Task: estimate the DFT (PBEsol) result for Al4C4PbV7 [P-6m2, hexagonal] (middle impurity pair) (remark: doubtful).
Answer: interaction energy of the pair (negative for attraction) 0.229 eV

Q: What does r2SCAN meta-GGA give for Ta3C2 [R-3c]?
A: The density of states within about 0.2 eV of the Fermi level is 0.449 states/eV per atom.

Task: estimate the r2SCAN+D3(BJ) result for IrNiSe4 [C2/m].
Answer: energy of formation -0.34 eV per atom

Task: estimate the DFT (PBEsol) result for the Co2Ge(001) surface [P4/nmm, tetragonal] (17.5 Å thick layer).
Answer: net moment 0.64 μB per atom

Q: What does r2SCAN+SOC give for Ba10Br2O13Sr5 [C2/m, monoclinic] (close dopant pair) (remark: doubtful: it includes the strain energy of another functional's geometry)?
A: The interaction energy of the pair (negative for attraction) is -0.498 eV.

Task: estimate the r2SCAN meta-GGA result for the Nb2Ta5(001) surface [I4/mmm, tetragonal] (11.5 Å thick layer).
Answer: work function 3.64 eV

Q: What does rSCAN give for CaFe3O4 [Pm-3m, cubic]?
A: The largest spin moment on one atom is 3.667 μB.

Task: estimate the HLE16 result for the CdMg4Te5(11-20) surface [R3m, rhombohedral] (9.1 Å thick layer).
Answer: ionization potential 7.00 eV

Q: What does HSE12 give for BaPd5 [P6/mmm, hexagonal]?
A: The density of states within about 0.4 eV of the Fermi level is 0.552 states/eV per atom.

Task: estimate the HSE06 hybrid DFT result for the Ga2MgTe4(101) surface [I-42m, tetragonal] (21.4 Å thick layer).
Answer: electron affinity 4.25 eV

Q: What does DFT (PBEsol) give for neutral antisite Co on the Si sublattice (site 4 of 4) in Co3NiSi8 [C2/m, monoclinic] (relative to the pure elements, supercell of 36 atoms)?
A: The defect formation energy is 1.28 eV.

Task: estimate the HSE06 hybrid DFT result for S substituting for P in Rh4SiP [R-3m] (1 in 4) (remark: doubtful).
Answer: substitution energy 1.33 eV

Task: estimate the r2SCAN meta-GGA result for a neutral Al vacancy (next to 4 Co and 4 Ni) in Co2PtNi2Al5 [P4mm] (40-atom cell, from the pure elements) (remark: doubtful).
Answer: defect formation energy 3.02 eV

Q: What does mBEEF give for Pb substituting for Ti in TiCo [Pm-3m] (1 in 16)?
A: The density of states within about 0.4 eV of the Fermi level is 0.569 states/eV per atom, the spin polarisation near the Fermi level is 57.97 %, the net spin moment of the cell is 14.89 μB and the largest spin moment on one atom is 1.373 μB.

Task: estimate the HSE06 hybrid DFT result for a neutral Ba vacancy defect in BaMnP2Rh [I-4m2, tetragonal] (25 atoms/cell).
Answer: density of states within about 0.4 eV of the Fermi level 0.453 states/eV per atom

Task: estimate the r2SCAN meta-GGA result for the Ag6Pd2Pt(100) surface [C2/m, monoclinic] (8.4 Å thick layer).
Answer: surface energy 1.31 J/m²